Computed values

compound; system; functional; remark; result
sapphire (Al2O3); N substitutional on O complexed with a N substitutional on O, charge +1, spin 1/2, about C1 symmetry, nucleus: Al with 4 O at 1.76 to 2.22 Å and 2 N at 1.86 to 2.05 Å, 2.05 Å from the atom with the most spin; r2SCAN on HSE06 geometries; the sign means little, as η is near 1; quadrupole coupling eQVzz/h of ²⁷Al 8.15 MHz
2H-AlN; N self-interstitial, charge +1, spin 1, about Cs symmetry, nucleus: Al with 4 N at 1.90 to 1.91 Å, 2.77 Å from the atom with the most spin; PBEsol on HSE06 geometries; -; "quadrupole coupling eQVzz/h of ²⁷Al 1.10 MHz; net spin on the atom (in its Voronoi cell) 0.005 electrons"